Calculated properties

Q: What does transition-state theory on r²SCAN+rVV10 (no better than guessing on published processes) give for the initial uptake of triethylaluminium after the inhibitor aniline (100 Pa; a layer with a one-molecule gap in each cell wherever it stays) on pristine W(110) compared to a-SiO2 with a surface OH density of 4.1 per nm² (precursor at 10 Pa) (remark: this method missed its lab check on sticking probabilities; first steps on ideal surfaces, not a film's selectivity; one patch of a glass that a learned potential made; the slab has a lower form; this approach missed its lab check on selectivity; uptake on W(110) may be too high)?
A: The orders of magnitude by which uptake on W(110) is faster than on SiO2 at 150 °C is 0.0, the orders of magnitude by which uptake on W(110) is faster than on SiO2 at 250 °C is 0.0 and the orders of magnitude by which uptake on W(110) is faster than on SiO2 at 350 °C is 0.0.